Simulation summary

According to HSE06, H vacancy in AgC3N2H6S (space group P-1) (site 2i at 0.4 0.34 0.5) (remark: further charges may be stable) has a donor level (+/0) above E_v of 2.00 eV, a donor level (+/0) below E_c of 2.41 eV, an acceptor level (0/-) above E_v of 4.07 eV and an acceptor level (0/-) below E_c of 0.34 eV.
At the r²SCAN+rVV10 with HSE06 band edges level, a V(Sn) center in orthorhombic Ca5Sn2As6 (space group #55) (growth conditions giving the lowest defect formation energy) shows an E_form (E_F at midgap) of 1.45 eV.
At the r²SCAN+rVV10 level, monoclinic Ta4MoSe10 (space group #8) shows an area-normalized exfoliation energy of 23.3 meV Å⁻², an E_exfoliation of 79 meV per atom, a density of states D(E_F) of the free-standing layer of 0.21 per eV per atom, a valence–conduction band overlap in the monolayer of 0.25 eV and a single-layer work function Φ of 5.50 eV.
According to r²SCAN+rVV10, tetragonal CaSbS2F (space group #129) has an area-normalized exfoliation energy of 28.4 meV Å⁻², an E_exfoliation of 42 meV per atom, a monolayer ionization potential of 4.70 eV and a single-layer electron affinity of 4.44 eV.
According to PBE0, the (F(O)–Li(Be)) defect complex in wurtzite beryllium monoxide (space group #186) has a donor level (+/0) above E_v of 0.60 eV and a transition level (0/2-) above E_v of 8.94 eV.
At the r²SCAN with HSE06 band edges level, a vanadium-on-Cu substitution in monoclinic CuBeGaSe3 (space group #8) (growth conditions giving the lowest defect formation energy) (remark: further charges may be stable) shows an E_form (E_F at midgap) of 1.73 eV.
At the HSE06 level, a N(Si) center in monoclinic SrSi7N10 (space group #7) (Wyckoff position 2a (0.65, 0.38, 0.28)) (remark: further charges may be stable) shows a donor level (+/0) above E_v of 1.33 eV, a donor level (+/0) below E_c of 3.99 eV, an acceptor level (0/-) above E_v of 2.55 eV, an acceptor level (0/-) below E_c of 2.78 eV, a double acceptor level (-/2-) above E_v of 3.38 eV and a double acceptor level (-/2-) below E_c of 1.94 eV.
At the r²SCAN+rVV10 with HSE06 band edges level, a V(Cd) center in cubic Cd7ZnTe8 (space group #216) (Wyckoff position 4a at (0, 0, 0), chemical potentials most favourable to the defect) (remark: further charges may be stable) shows an E_form (E_F at midgap) of 1.01 eV.
At the r2SCAN level, a (110) slab of B1 baria (terminated by a half-occupied layer of BaO over BaO) shows a calculated surface band gap of 2.38 eV.
According to r²SCAN+U, a (10-1) slab of monoclinic MnF3 (manganic fluoride) (space group #15) (terminated by F over MnF, from the bulk band edges) has an electron affinity of 7.3 eV.
According to r2SCAN, a (110) slab of tetragonal Ca5MgIn4 (space group #123) (terminated by Ca5MgIn4 over Ca5MgIn4) has a work function φ of 3.1 eV.
According to r²SCAN+rVV10 with HSE06 band edges, an I(Te) center in sulvanite Cu3NbTe4 (growth conditions giving the lowest defect formation energy) (remark: further charges may be stable) has an E_form (E_F at midgap) of 1.33 eV.